{"formula": "CuMg4", "sg": "I4/m, no. 87", "xc": "OFR2", "net magnetization [T]": 0.00, "magnitude of the spin polarisation P at the Fermi energy [%]": 0.00}
{"formula": "cubic double perovskite TaCrSr2O6", "xc": "r²SCAN", "net magnetization [T]": 0.00}
{"formula": "Ru2B", "sg": "P-3m1", "xc": "r²SCAN", "net magnetization [T]": 0.00, "magnitude of the spin polarisation P at the Fermi energy [%]": 0.00}
{"formula": "Mo5Li12O17", "sg": "P-1, no. 2", "xc": "r²SCAN", "net magnetization [T]": 0.00}
{"formula": "Ba6Ge2O", "sg": "P21/c, no. 14", "xc": "r²SCAN", "net magnetization [T]": 0.00}
{"formula": "FeCa2N2", "sg": "C2/m, no. 12", "xc": "r²SCAN", "net magnetization [T]": 0.00, "FM stabilisation energy against the most favourable competing order [meV per magnetic atom]": -344}
{"formula": "CrAgS2", "sg": "R3m, no. 160", "xc": "r²SCAN", "net magnetization [T]": 0.00, "FM stabilisation energy against the most favourable competing order [meV per magnetic atom]": -3}
{"formula": "Ir7Mn", "sg": "Fm-3m, no. 225", "xc": "r²SCAN", "net magnetization [T]": 0.00, "magnitude of the spin polarisation P at the Fermi energy [%]": 0.00}
{"formula": "Fe2LaSi2", "sg": "I4/mmm, no. 139", "xc": "r²SCAN", "net magnetization [T]": 0.00, "magnitude of the spin polarisation P at the Fermi energy [%]": 0.00, "FM stabilisation energy against the most favourable competing order [meV per magnetic atom]": -12}
{"formula": "V2MgO4", "sg": "I41/amd, no. 141", "xc": "r²SCAN", "net magnetization [T]": 0.00, "FM stabilisation energy against the most favourable competing order [meV per magnetic atom]": -33}
{"formula": "V2O5H3", "sg": "Cm, no. 8", "xc": "r2SCAN+U+rVV10", "net magnetization [T]": 0.00, "FM stabilisation energy against the most favourable competing order [meV per magnetic atom]": -6}
{"formula": "SnCoSc", "sg": "Pnma, no. 62", "xc": "r²SCAN", "net magnetization [T]": 0.00, "magnitude of the spin polarisation P at the Fermi energy [%]": 0.00, "FM stabilisation energy against the most favourable competing order [meV per magnetic atom]": -64}
{"formula": "ZrMnPt6", "sg": "Fm-3m", "xc": "r²SCAN", "net magnetization [T]": 0.00, "magnitude of the spin polarisation P at the Fermi energy [%]": 0.00}
{"formula": "SnCoY", "sg": "Pnma, no. 62", "xc": "r²SCAN", "net magnetization [T]": 0.00, "magnitude of the spin polarisation P at the Fermi energy [%]": 0.00, "FM stabilisation energy against the most favourable competing order [meV per magnetic atom]": -55}
{"formula": "Zr3N", "sg": "R-3c", "xc": "r2SCAN-L", "net magnetization [T]": 0.00, "magnitude of the spin polarisation P at the Fermi energy [%]": 0.00}
{"formula": "Sr2FeAlO6", "sg": "Fm-3m", "xc": "r²SCAN", "net magnetization [T]": 0.00}